With r²SCAN, we obtain for NiFe3 (I4/mmm) a 3d-projected electron count per Fe site in the occupied bands of 6.7, an occupied Fe 3d band center relative to the Fermi level of -2.89 eV, a 3d-projected electron count per Ni site in the occupied bands of 8.8 and an occupied Ni 3d band center relative to the Fermi level of -2.48 eV.

Calculations on Np2O2Br5 (C2/m) with r²SCAN+U yield a 6d-projected electron count per Np site in the occupied bands of 1.6, an occupied Np 6d band center relative to the Fermi level of -3.28 eV, a 5f-projected electron count per Np site in the occupied bands of 3.7, an occupied Np 5f band center relative to the Fermi level of -1.83 eV, a 2p-projected electron count per O site in the occupied bands of 4.4 and an occupied O 2p band center relative to the Fermi level of -3.87 eV.

With r²SCAN, we obtain for EuCu5 (P6/mmm) a 5d-projected electron count per Eu site in the occupied bands of 2.1, an occupied Eu 5d band center relative to the Fermi level of -3.21 eV, a 4f-projected electron count per Eu site in the occupied bands of 6.8, an occupied Eu 4f band center relative to the Fermi level of -0.34 eV, a 3d-projected electron count per Cu site in the occupied bands of 9.8 and an occupied Cu 3d band center relative to the Fermi level of -3.17 eV.

Calculations on SrCaNi(PO4)2 (P-1) with r²SCAN+U yield a 3d-projected electron count per Ni site in the occupied bands of 8.2, a band center ε_3d − E_VBM of occupied Ni states of -2.62 eV, a 3p-projected electron count per P site in the occupied bands of 1.0, a band center ε_3p − E_VBM of occupied P states of -5.02 eV, a 2p-projected electron count per O site in the occupied bands of 5.1 and a band center ε_2p − E_VBM of occupied O states of -2.77 eV.